Simulation summary

Ge(TeO3)2 in P21/c / HSE06 hybrid DFT / ΔHf -1.2 eV/atom
MgPtAu₂O₄ (magnesium platinum gold oxide) in P2/m / HSE06 hybrid DFT / ΔHf -0.9 eV/atom